Computed values

Compound & Space group & System & Method & Result \\
\hline
AuNi2Sn & Amm2 & - & PW91 & atomic volume 15.5 Å³ per atom \\
ordered Sc$_{0.5}$Ga$_{0.5}$N & #166 & uniaxial strain ε = +3% along [11$\bar{2}$0] & DFT (PBEsol) & calculated direct band gap 2.695 eV \\
GdCoPd$_{12}$ & #226 & - & PBE+U & atomic volume 17.1 Å³ per atom \\
ordered W$_{0.5}$Mo$_{0.5}$Te$_2$ & #9 & - & rev-vdW-DF2 & atomic volume 25.6 Å³ per atom \\